r2SCAN+rVV10 predicts that scandium palladium arsenide (ScPdAs) in F4̄3m has a net magnetic moment μ of 0.00 Bohr magnetons per atom.
r2SCAN+D4 predicts that Zn(OH)₂ in Cmc2₁ has a net magnetic moment μ of 0.00 Bohr magnetons per atom.
r2SCAN+rVV10 predicts that intermetallic LiAg₂ in P3̄m1 has a net magnetic moment μ of 0.00 Bohr magnetons per atom.
DFT-LDA gives barium silver tin germanide (BaAg₂SnGe) in I4mm a net magnetic moment μ of 0.00 Bohr magnetons per atom.
r2SCAN+rVV10 gives K₂RuONI₅ in Pnma a net magnetic moment μ of 0.00 Bohr magnetons per atom.
r2SCAN+rVV10 gives CsGe2SiP3 in Pmc21 a net magnetic moment μ of 0.00 Bohr magnetons per atom.
r2SCAN+rVV10 predicts that manganese arsenide (MnAs₂) in I2₁2₁2₁ has a net magnetic moment μ of 0.00 Bohr magnetons per atom.
GGA-PBEsol predicts that LiAu3Al4Ge in Imm2 has a net magnetic moment μ of 0.00 Bohr magnetons per atom.
r2SCAN+rVV10 gives barium bismuth iodide (BaBiI) in I4/mmm a net magnetic moment μ of 0.00 Bohr magnetons per atom.
r²SCAN predicts that DyAuIn in P-62m (remark: 4f moments left out) has a net magnetic moment μ of 0.00 Bohr magnetons per atom.
r²SCAN gives CdZr(BO₃)₂ in R3̄c a net magnetic moment μ of 0.00 Bohr magnetons per atom.
r²SCAN predicts that barium copper thallium phosphide (BaCu₇Tl₃P₁₆) in P4̄3n has a net magnetic moment μ of 0.00 Bohr magnetons per atom.
r²SCAN gives Na2Zn(N3)4 in I-42m a net magnetic moment μ of 0.00 Bohr magnetons per atom.
r²SCAN predicts that intermetallic Na₃Mg₃CuPb₂ in P6̄2m has a net magnetic moment μ of 0.00 Bohr magnetons per atom.
r2SCAN+rVV10 gives intermetallic Rb₃Au₇ in Cmmm a net magnetic moment μ of 0.00 Bohr magnetons per atom.
vdW-DF3-opt2 predicts that intermetallic RbKNa in P4/nmm has a net magnetic moment μ of 0.00 Bohr magnetons per atom.
r2SCAN+rVV10 gives cesium silver sulfide (CsAg₃S₂) in C2/m a net magnetic moment μ of 0.00 Bohr magnetons per atom.
r²SCAN gives scandium copper silicide (ScCu₂Si₂) in I4/mmm a net magnetic moment μ of 0.00 Bohr magnetons per atom.
r²SCAN gives cesium tantalum selenide (CsTaSe₃) in Cmc2₁ a net magnetic moment μ of 0.00 Bohr magnetons per atom.
GGA-PBEsol predicts that Ti4AlSiC2 in P-6m2 has a net magnetic moment μ of 0.00 Bohr magnetons per atom.
r²SCAN predicts that LiAuAs₂I₈ in P1̄ has a net magnetic moment μ of 0.00 Bohr magnetons per atom.
vdW-DF-cx predicts that NbSb₂S₂ in P6̄m2 has a net magnetic moment μ of 0.00 Bohr magnetons per atom.
r²SCAN gives palladium beryllium germanide (Pd₂Be₂Ge) in I4/mmm a net magnetic moment μ of 0.00 Bohr magnetons per atom.
vdW-DF3-opt2 gives KCdI3 in Cmcm a net magnetic moment μ of 0.00 Bohr magnetons per atom.